- SrPdWO6 (strontium palladium tungsten oxide) in P312, (11-22) facet, terminated by O over 2 O: DFT-r2SCAN filled surface states above valence top 0.40 eV, empty surface states below conduction bottom 1.27 eV, tensile surface stress averaged over directions 0.9 N/m
- Ca2AlTaO6 (calcium aluminum tantalum oxide) in P2_1/c, (010) facet, terminated by half a layer of O over half a layer of O, Ca, O, AlTa, O, Ca and 2 O: DFT-r2SCAN filled surface states above valence top 0.70 eV, tensile surface stress averaged over directions 0.7 N/m
- Cs3Au2Br11 (cesium gold bromide) in P2_1/c, (010) facet, terminated by Br over half a layer of Br, Br, Cs, Br, Br, Au, half a layer of Br and Cs: r²SCAN+rVV10 filled surface states above valence top 0.73 eV, tensile surface stress averaged over directions 0.1 N/m
- MgZnS2 (magnesium zinc sulfide) in Pna2_1, (100) facet, terminated by MgZnS2 over MgZnS2: DFT-r2SCAN filled surface states above valence top 0.16 eV, tensile surface stress averaged over directions 0.0 N/m
- YF3 (yttrium fluoride) in P-3c1, (10-11) facet, terminated by 2 F over F: DFT-r2SCAN filled surface states above valence top 1.48 eV, empty surface states below conduction bottom 0.21 eV, tensile surface stress averaged over directions 1.3 N/m
- LaSiO3F in P-62c, (10-10) surface, ending in 2 O over 2 La: DFT-r2SCAN filled surface states above valence top 0.11 eV, empty surface states below conduction bottom 0.71 eV, tensile surface stress averaged over directions -0.4 N/m
- α-Mg2V2O7 in P21/c, (010) surface, ending in O (out of MgO5) over V, O, MgO4 (out of MgO5) and Mg: DFT-r2SCAN filled surface states above valence top 0.15 eV, tensile surface stress averaged over directions 0.7 N/m
- Sr3Hf2O7 (strontium hafnium oxide) in Ccce, (001) facet, terminated by 2 O over Sr3Hf2O3: DFT-r2SCAN filled surface states above valence top 0.25 eV, empty surface states below conduction bottom 0.43 eV, tensile surface stress averaged over directions 0.6 N/m
- orthorhombic perovskite LaO3Sc (010), terminated by half a layer of LaO over O: DFT-r2SCAN filled surface states above valence top 0.23 eV, empty surface states below conduction bottom 0.85 eV, tensile surface stress averaged over directions 0.1 N/m
- Zn2TiO4 in P4322, (110) surface, ending in half a plane of Zn over O: DFT-r2SCAN filled surface states above valence top 0.31 eV, tensile surface stress averaged over directions 0.5 N/m
- simmonsite AlF6LiNa2 (010), terminated by F over F: DFT-r2SCAN filled surface states above valence top 1.06 eV, empty surface states below conduction bottom 0.50 eV, tensile surface stress averaged over directions -0.1 N/m
- cubic F6FeKRb2 (110), terminated by 2 F over Rb2KFeF2: r²SCAN+U filled surface states above valence top 0.57 eV, tensile surface stress averaged over directions 0.2 N/m
- SrYAgSe3 in Cmcm, (010) surface, ending in Sr over 2 Se: r²SCAN+rVV10 filled surface states above valence top 0.25 eV, empty surface states below conduction bottom 0.11 eV, tensile surface stress averaged over directions -0.6 N/m
- NaAuO2 in Cmcm, (100) surface, ending in NaAuO2 over NaAuO2: DFT-r2SCAN filled surface states above valence top 0.53 eV, tensile surface stress averaged over directions -0.4 N/m
- GeIn4S4 (111) in Pa-3, terminated by half a layer of S over 3 S: DFT-r2SCAN filled surface states above valence top 0.72 eV, empty surface states below conduction bottom 0.39 eV, tensile surface stress averaged over directions 0.3 N/m
- MgAlCrO4 in Imma, (013) surface, ending in half a plane of Cr over 2 O: r²SCAN+U filled surface states above valence top 1.28 eV, empty surface states below conduction bottom 1.36 eV, tensile surface stress averaged over directions 0.9 N/m
- high-temperature BaGeO3 (100), terminated by Ge over Ba2O6: DFT-r2SCAN filled surface states above valence top 1.00 eV, tensile surface stress averaged over directions -0.7 N/m
- 6H-CSi (10-10), terminated by CSi over CSi: DFT-r2SCAN filled surface states above valence top 1.09 eV, empty surface states below conduction bottom 1.18 eV, tensile surface stress averaged over directions -1.4 N/m
- VMoO5 (vanadium molybdenum oxide) in P4/n, (101) facet, terminated by half a layer of O over O, half a layer of O and Mo: r²SCAN+rVV10 filled surface states above valence top 0.25 eV, tensile surface stress averaged over directions 0.7 N/m
- As2Se3 (201) in Pnma, terminated by Se over As3Se3: r²SCAN+rVV10 filled surface states above valence top 0.16 eV, tensile surface stress averaged over directions 0.3 N/m
- CoAs2O6 in P-31m, (10-12) surface, ending in O over As: r²SCAN+U filled surface states above valence top 0.60 eV, tensile surface stress averaged over directions 1.3 N/m
- Ag2Ba2CoO2Se2 (105) in I4/mmm, terminated by half a layer of O over Ag: DFT-r2SCAN filled surface states above valence top 0.40 eV, tensile surface stress averaged over directions -0.5 N/m
- YCuO3 (yttrium copper oxide) in Pbcm, (010) facet, terminated by YO2 over Cu: DFT-r2SCAN filled surface states above valence top 0.54 eV, tensile surface stress averaged over directions 2.2 N/m
- apatite-type FO12Sr5V3 (0001), terminated by half a layer of Sr over 3 O: DFT-r2SCAN filled surface states above valence top 0.19 eV, tensile surface stress averaged over directions 0.3 N/m